DFT results

rock-salt EuO, (001) surface, 9.9 Å film by PBEsol → electron work function 2.20 eV; vs measured: EuO (Fm-3m): work function = 1.8 eV
trigonal Ge5Sn in P3m1, (11-20) surface, 8.2 Å film, hydrogen-capped by PBEsol → IP 4.44 eV
dhcp Al in P63/mmc, (10-11) surface, 7.8 Å film by LDA (remark: doubtful: it includes the strain energy of another functional's geometry) → specific surface energy 1.03 J/m2; vs measured: Al (fcc, Fm-3m): mean surface energy = 1.1 J/m²
CdZnO2 in R-3m, Cl substituting for O, 7.14% Cl by r2SCAN+SOC → D(E) averaged from about 0.4 eV below to about 0.4 eV above E_F 0.040 states/eV per atom
tetragonal CrTiHfN3 in I4mm, (110) surface, 4.3 Å film by PBEsol → mean distance to the closest neighbouring atom 2.029 Å, vertical distance between the film's topmost and bottommost nuclei 2.353 Å, minimum nearest-neighbour distance 1.986 Å
tetragonal SrCo2P2 in I4/mmm, (101) surface, 10.6 Å film by PBEsol → net magnetic moment μ 0.00 μB per atom
AlBN2 in P3m1, (11-20) surface, 10.0 Å film by PBEsol → specific surface energy 1.03 J/m2
tetragonal ZrVF6 in I4/mmm, neutral Zr_V, 32-atom cell by r²SCAN → total magnetic moment per cell 1 Bohr magnetons, maximum site-projected spin moment 2.193 Bohr magnetons
monoclinic GaAl5P6 in Cm, neutral Va_Al (site 3 of 5), 36-atom cell by LDA (remark: doubtful: the moment doesn't fit the electron count, so bands are partly filled on this k-mesh) → total magnetic moment per cell 1.468 Bohr magnetons, maximum site-projected spin moment 0.166 Bohr magnetons
hexagonal ZrWCS in P-6m2, neutral Va_S (next to 6 W), 32-atom cell, from the pure elements by PBE (remark: doubtful: it includes the strain energy of another functional's geometry) → E_f 1.04 eV
tetragonal SnPbSe2 in P4/mmm by PBE0 (remark: doubtful: it includes the strain energy of another functional's geometry) → ΔH_mix relative to PbSe (Fm-3m) and SnSe (Fm-3m) 2.289 meV/atom
MgZnSe2 in P3m1, (11-20) surface, 8.2 Å film by PBEsol → IP 6.05 eV
orthorhombic Ti2WMoSi4 in Pmm2, Sc_Ti (next to 4 Mo, 6 Si and 2 Ti), 1 in 8 by PBEsol → D(E) averaged from about 0.4 eV below to about 0.4 eV above E_F 0.472 states/eV per atom
brucite MgH2O2 in P-3m1, 2D sheet, 2 layers by rev-vdW-DF2 → IP 4.61 eV
cubic ordered Sc0.75Al0.25N in Pm-3m, neutral O_i, 32-atom cell by PBEsol (remark: doubtful: the moment doesn't fit the electron count, so bands are partly filled on this k-mesh) → total magnetic moment per cell 1.832 Bohr magnetons, maximum site-projected spin moment 0.329 Bohr magnetons
orthorhombic FeNiB2 in Amm2 by PBEsol → D(E) averaged from about 0.4 eV below to about 0.4 eV above E_F 0.459 states/eV per atom, spin polarization near E_F -4.66 %, maximum site-projected spin moment 0.938 Bohr magnetons
Sc2AlN3, (10-10)-oriented film, about 8 Å thick ({211} on the underlying cubic axes) by PBE → IP 3.90 eV
monoclinic LaTaO4 in P2/c, (010) surface, 11.3 Å film by HSE06@PBE → computed lowest direct band-gap energy E_dir 6.077 eV
orthorhombic PtNi2 in Immm, (001) surface, 7.7 Å film by PBEsol → electron work function 4.66 eV
GeSi2C2Sn in P3m1 by PET-OMat-S (machine-learned potential) → elastic stiffness c44 59.60 GPa, Poisson's ratio (Voigt–Reuss–Hill average) 0.253, calculated Vickers hardness (empirical relation) 9.852 GPa
orthorhombic InAl2P3 in Pmm2, neutral Va_Al (site 3 of 3), 24-atom cell, from the pure elements by r²SCAN → E_f 5.39 eV
monoclinic ordered Si1.5Ge1.5N4 in C2 by PBEsol → B_0 229 GPa
trigonal Zn3SeTe2 in P3m1, (11-20) surface, 8.5 Å film by r²SCAN → IP 5.60 eV
SrMg2CS in P3m1, neutral S vacancy, 30-atom cell by PBEsol → mean radial displacement of the defect's first coordination shell (positive outward) -0.058 Å, largest displacement of a host atom 0.178 Å